## Y₂CrMoCSi₂ (Cm)
vdW-DF-cx results
electronic density of states near the Fermi level (within about 0.2 eV): 0.357 states/eV per atom

## AuAgPdSn (Ama2), same cell size and shape as AuCuPdSn
r2SCAN+rVV10 results
electronic density of states near the Fermi level (within about 0.2 eV): 0.341 states/eV per atom

## NiBiNO (P4/nmm), external pressure of 3 GPa
HSE results
electronic density of states near the Fermi level (within about 0.2 eV): 0.110 states/eV per atom

## Sc5CoGa4 (P4/mmm), -3% biaxial strain in the (001) plane, other dimensions held
LDA (VWN) results
electronic density of states near the Fermi level (within about 0.2 eV): 0.465 states/eV per atom
DOS spin polarization near E_F: -0.41 %
maximum local spin moment: 0.559 Bohr magnetons

## ZnZr₄In₅ (P4/mmm)
GGA-PBEsol results
electronic density of states near the Fermi level (within about 0.2 eV): 0.586 states/eV per atom

## In₃GaN₃Sb (Amm2)
HSE results
electronic density of states near the Fermi level (within about 0.2 eV): 0.087 states/eV per atom
Hill shear modulus: 37.46 GPa
VRH Young's modulus: 99.03 GPa
Voigt-Reuss-Hill Poisson ratio ν_VRH: 0.322
polycrystalline longitudinal sound velocity: 4.686 km s⁻¹
shear sound speed (polycrystalline): 2.403 km s⁻¹

## PbGeAs₂ (P4̄m2)
GGA-PBEsol results
electronic density of states near the Fermi level (within about 0.2 eV): 0.496 states/eV per atom
avg. Fermi velocity v_F: 5.258 10⁵ m/s

## In₂AlAsSb₂ (F222), uniaxial strain ε = +3% along [001]
r²SCAN results
electronic density of states near the Fermi level (within about 0.2 eV): 0.389 states/eV per atom
energy relative to the unstrained structure: 5.460 meV atom⁻¹
uniaxial tensile stress (negative in compression): 2.331 GPa